Simulation summary

DFT-LDA run on lutetium molybdenum sulfide LuMo₆S₈ (R3̄), -1.2% biaxial strain in the (0001) plane finished: εzz (z normal to the (0001) plane) = 0.794 %
GGA-PBE run on Ni3SnPbS2 (R-3m), +3% biaxial strain in the (0001) plane finished: εzz (z normal to the (0001) plane) = -3.081 %
GGA-PBEsol run on lanthanum yttrium oxide (P3m1), +3% biaxial strain in the (0001) plane finished: εzz (z normal to the (0001) plane) = -3.637 %
GGA-PBE run on InGaAl2O6 (R3), +2.4% biaxial strain in the (0001) plane finished: εzz (z normal to the (0001) plane) = -1.484 %
GGA-PBEsol run on zirconium titanium nitride Zr₂Ti₃N₅ (R3̄m), -1.5% biaxial strain in the (0001) plane finished: εzz (z normal to the (0001) plane) = 1.263 %
PBE+D3(BJ) run on TaNbW₂S₄Se₄ (P6̄m2), +1.6% biaxial strain in the (0001) plane finished: εzz (z normal to the (0001) plane) = -0.370 %
GGA-PBE run on tantalum tungsten molybdenum nitride TaWMoN₃ (P3m1), -1% biaxial strain in the (0001) plane finished: εzz (z normal to the (0001) plane) = 0.691 %
r2SCAN+D3(BJ) run on Nb₃ReS₄Se₄ (P3m1), +1% biaxial strain in the (0001) plane finished: εzz (z normal to the (0001) plane) = -0.265 %
GGA-PBE run on Cd₈SSe₄Te₃ (P3m1), -1% biaxial strain in the (0001) plane finished: εzz (z normal to the (0001) plane) = 0.837 %
GGA-PBEsol run on Al₂PSb (R3m), -1% biaxial strain in the (0001) plane finished: εzz (z normal to the (0001) plane) = 0.538 %
r2SCAN+D3(BJ) run on indium gallium telluride In₃GaTe₄ (P3m1), -1% biaxial strain in the (0001) plane finished: εzz (z normal to the (0001) plane) = 0.688 %
GGA-PBEsol run on indium aluminum tin oxide InAlSn₂O₆ (R3), -0.5% biaxial strain in the (0001) plane finished: εzz (z normal to the (0001) plane) = 0.532 %